Calculated properties

[transition-state theory on HSE06-D3(BJ)//r2SCAN+rVV10] otherwise H-covered Si(001)-2×1 with rebonded SB steps, reaction CH3* + H* → CH4(g) (recombinative desorption) at two neighbouring rebonded atoms at a step's foot (Si-CH3 and Si-H), 4.73 nm² cell (remark: r2SCAN+rVV10 missed its lab check on barriers; a state with two lone dangling bonds may have a lower, spin-polarized form): log k (base 10, s⁻¹), 400 °C = -9.1, log k (base 10, s⁻¹), 600 °C = -4.0, log k (base 10, s⁻¹), 800 °C = -0.7, log k (base 10, s⁻¹), 1000 °C = 1.5
[transition-state theory on HSE06-D3(BJ)//r2SCAN+rVV10] otherwise clean Si(111)-2×2 with adatoms, reaction H* + H* → H2(g) (recombinative desorption) at an adatom and the nearest rest atom (Ge-H and Ge-H), 1.54 nm² surface cell (remark: r2SCAN+rVV10 missed its lab check on barriers; its electronic state is in doubt): log k (base 10, s⁻¹), 400 °C = 0.7, log k (base 10, s⁻¹), 600 °C = 3.6, log k (base 10, s⁻¹), 800 °C = 5.5, log k (base 10, s⁻¹), 1000 °C = 6.8